* a bilayer of GaSe-type Ga2SeTe (Se-Ga-Ga-Te from the bottom) sliding from AbbA BaaB to AbbA CbbC stacking, sites lettered from the bottom, anions in capitals: r2SCAN+rVV10 (remark: not checked against measurements) magnitude of the electrostatic potential step across a lone GaSe-type Ga2SeTe layer on this lattice 0.357 V, change in the electrostatic potential step (vacuum above minus below) -16.9 mV, switchable 2D polarization (half the magnitude of the change in the vertical dipole per area) 0.075 pC/m, interlayer binding energy (in AbbA BaaB stacking) 14.82 meV/Å², sliding barrier (out of AbbA BaaB stacking) 16.04 meV per unit cell, sliding barrier per area (out of AbbA BaaB stacking) 1.209 meV/Å²